First-principles data

Fr3ZnF6 (Fm-3m, #225) by r²SCAN => ε″ (interband, 0.5 eV) 0.16, ε″ (interband, 0.75 eV) 0.00, ε″ (interband, 1 eV) 0.59, ε″ (interband, 1.25 eV) 1.1, ε″ (interband, 1.5 eV) 0.44, ε″ (interband, 2 eV) 0.04